| formula | method | remark | reaction energy relative to isolated adsorbed species, without coadsorbate interactions [eV] |
|---|---|---|---|
| the reaction NCCN* → CCN* + N* on Ru(0001) | r²SCAN+rVV10//rev-vdW-DF2 | not checked against measurements | -1.53 |